{"compound": "(11-20)-oriented trigonal Cd2ZnS2Te surface", "space_group": "P3m1", "system": "t_film = 10.4 Å", "method": "HSE03+SOC", "theoretical lowest direct bandgap [eV]": 1.591}
{"compound": "rhombohedral Na4InRh3Se8", "space_group": "R-3m", "method": "r2SCAN", "V/N [Å³/atom]": 21.3}
{"compound": "orthorhombic Rb2ZnPo2", "space_group": "Ibam", "method": "optB88-vdW", "theoretical largest energy gap near the Fermi level [eV]": 1.237, "theoretical energy gap between occupied and unoccupied states [eV]": 1.237}
{"compound": "hexagonal BaPd3Ga2", "space_group": "P6/mmm", "method": "OFR2", "DOS near EF (about ±0.4 eV) [states/eV per atom]": 0.331}
{"compound": "trigonal Hf3TaAl2C2", "space_group": "P3m1", "system": "substitutional Sc impurity at the Hf site (site 2 of 3), 1 in every 12 substituted", "method": "r2SCAN", "substitutional energy [eV]": 0.48}
{"compound": "(100)-oriented tetragonal CrAu8 surface", "space_group": "I4/mmm", "system": "t_film = 8.6 Å", "method": "HSE06", "theoretical bandgap [eV]": 0.00}
{"compound": "tetragonal MnRu4FeGa2", "space_group": "P4/mmm", "system": "substitutional Zn impurity at the Ga site (site 1 of 2), 1 in every 8 substituted", "method": "SevenNet-l3i5 (machine-learned potential)", "substitutional energy [eV]": 0.82}
{"compound": "La2CuGa4Al3", "space_group": "C222", "system": "Ni substituting for Al (5-fold site), 1 in 9", "method": "PBEsol", "DOS near EF (about ±0.4 eV) [states/eV per atom]": 0.306}